Simulation summary

Q: What does r²SCAN give for ZnSO4 (Pnma)?
A: The calculated density is 3.91 g/cm^3, the energy relative to the most stable decomposition products is -50 meV/atom and the cohesive energy (E_coh) is 4.20 eV/atom.
Measurements on it find a density of 3.8 g/cm³ and a cohesive energy of 2389 kJ/mol (standard enthalpy of atomisation at 298 K).

Task: estimate the r²SCAN result for Nb3Ru2CuSn3 (Imm2).
Answer: calculated density 8.58 g/cm^3, energy relative to the most stable decomposition products 34 meV/atom and cohesive energy (E_coh) 5.29 eV/atom

Task: estimate the r²SCAN result for K2 Se6 Tc3 (#15).
Answer: calculated density 5.18 g/cm^3, energy relative to the most stable decomposition products -131 meV/atom and cohesive energy (E_coh) 4.13 eV/atom

Task: estimate the r2SCAN+rVV10 result for F6 In1 Lu1 (#148).
Answer: calculated density 5.62 g/cm^3, energy relative to the most stable decomposition products 69 meV/atom and cohesive energy (E_coh) 5.15 eV/atom